monoclinic PdSrO3 (C2/m, #12)
functional: r2SCAN
density: 5.920 g/cm³
mean distance to the nearest neighbour: 2.108 Å
lattice constant a: 9.674 Å
lattice constant b: 5.434 Å
lattice constant c: 5.335 Å
β of the conventional cell: 104.4 °

Rb2LiScF6 (Fm-3m)
functional: r2SCAN
density: 3.902 g/cm³
mean distance to the nearest neighbour: 2.218 Å
lattice constant a: 8.307 Å
mean distance from the Sc site to its 6 nearest neighbours: 2.025 Å

tetragonal Cd3FeSe4 (P-42m, #111)
functional: PBEsol
density: 5.602 g/cm³
mean distance to the nearest neighbour: 2.492 Å
lattice constant a: 5.950 Å
lattice constant c: 5.936 Å
mean distance from the Fe site to its 4 nearest neighbours: 2.407 Å

hexagonal Ag3Pd (P63/mmc, #194)
functional: r2SCAN
density: 10.74 g/cm³
mean distance to the nearest neighbour: 2.845 Å
lattice constant a: 5.724 Å
lattice constant c: 4.686 Å
shortest distance from Pd to another atom: 2.860 Å